With LAK ΔSCF on r2SCAN geometries, we obtain for an In atom (with a share of the trapped electrons; neighbours O at 2.14, 2.20, 2.30 and 2.36 Å; nearest metal In at 2.93 Å; 2.85 Å from the defect) at interstitial H (charge -1; as a hydroxyl; nearest metals Ga at 2.5 Å, In at 2.7 Å, In at 2.9 Å, In at 2.9 Å and Zn at 3.0 Å) in a-InGaZnO4 (remark: not checked against measurements; a learned potential made the glass; it may ionize in a larger cell; metals trap two of the electrons, and in HSE06 such forms are almost never as stable as charge +1; includes a lasting rearrangement of the glass; without the cell's charged background, about 0.2 eV higher per unit of positive charge) a ΔEB(In 3d) with respect to the pristine-film In average of -0.70 eV.